Simulation summary

- KNaSmTaO5 (P4/nmm), (100) surface, 11.3 Å film: PET-OMat-S+D3(BJ) (machine-learned potential) surface formation energy 1.03 J/m²
- Nb5Bi (Cmmm), (100) surface, film thickness 6.9 Å: r2SCAN+SOC (remark: doubtful: it includes the strain energy of another functional's geometry) surface formation energy 1.85 J/m²
- MgYCu2 (Fm-3m), (110) surface, film thickness 7.0 Å: PET-OMat-S (machine-learned potential) surface formation energy 1.00 J/m²
- BaYb2NiO5 (Immm), (100) surface, 5.5 Å film: PBEsol (remark: doubtful: the cells may be in different spin or electronic states, so their differences needn't come from the stated change) surface formation energy 1.47 J/m²